DFT results

crystal & case & functional & remark & energy change on moving the solute from an interstitial site in bulk Ru to the most stable segregation site [eV] \\
\hline
H-doped (11$\bar{2}$4)[1$\bar{1}$00] symmetric tilt GB in hcp Ru & area per solute atom of 0.65 nm² & r²SCAN & this method missed its lab check & -0.40 \\